Simulation summary

Calculations on Ca on Al's site next to Li on Al's site in wurtzite AlN (space group P63mc) (charge -2, spin 1/2, about Cs symmetry, nucleus: Al with 4 N at 1.86 to 1.90 Å, 4.5 Å from the atom with the most spin, mean of 2 alike) with r2SCAN on HSE06 geometries (remark: the isotropic part lacks core polarization) yield an isotropic component of the aluminum-27 hyperfine interaction of 3.30 MHz and a b(²⁷Al) = (A_∥ − A_iso)/2 of 1.13 MHz.